Crystal & Space group & System & Theory & Largest displacement of a host atom [angstrom] \\
\hline
La2TaNbO8 & P2 & neutral Ta interstitial, 24-atom cell & r2SCAN meta-GGA & 0.299 \\
Ge$_{2}$Si$_{7}$C$_{3}$ & Cm & neutral Ge antisite on the C site (site 1 of 3), 36-atom cell & r2SCAN meta-GGA & 0.388 \\
LaB$_{4}$C$_{2}$ & Amm2 & neutral B vacancy defect (8-fold site), 28-atom cell & DFT (PBE) & 0.154 \\
SnSi4C2Ge3 & Cm & neutral C vacancy (next to 2 Si), 30-atom cell & r2SCAN meta-GGA & 0.742 \\